compound; symmetry; method; compression modulus [GPa]
Ga₂SbP; Pmc2₁; GGA-PBEsol; 65
AlCoCr; I4mm; r²SCAN; 212
In5AlP4Sb2; P3m1; SevenNet-l3i5 (machine-learned potential); 50
C₂₂H₁₅Br₂O₆P; P1; SevenNet-0+D3(BJ) (machine-learned potential); 12
Ga₂SrP₂; P6₃/mmc; GGA-PBEsol; 66
AgZr₄Hf; P4/mmm; r²SCAN; 98
Co₅Cr; Cmmm; MACE-MPA-0 (machine-learned potential); 202
Al₃Ga₄N₄As₃; R3m; PET-OMAD-S (machine-learned potential); 102